Measurements on unstrained Fe2O3 (α (hematite), R-3c) find a saturation moment per atom of 0.002 μB (in a saturating field, along perpendicular to [111], weak ferromagnetic moment of canted antiferromagnet).
Q: What does PBEsol give for alpha-Fe2O3 (+2.25% shear strain between [11-20] and [0001])?
A: The magnetic moment is 0.40 Bohr magnetons per atom.

Q: What does MS-PBEl give for Heusler-type Mn3Si?
A: The magnetic moment is 0.75 Bohr magnetons per atom.

Task: estimate the LDA result for NiVO4 (nickel vanadium oxide) (C2/m).
Answer: magnetic moment 0.10 Bohr magnetons per atom

Q: What does GAM give for beta-Mn2V2O7 (C2/m)?
A: The magnetic moment is 0.91 Bohr magnetons per atom.